First-principles data

Compound & Symmetry & System & Theory & Surface formation energy [J/m^2] \\
\hline
rhombohedral YNi$_{4}$GaAl$_{2}$ & #166 & (10-10)-oriented surface, 5.8 Å film & DFT (PBEsol) & 1.92 \\